Q: What does PET-OMAD-S (machine-learned potential) give for a neutral Cu vacancy in RuCuAl4 (P4/mmm) (24-atom cell, from the pure elements)?
A: The formation enthalpy is 1.17 eV.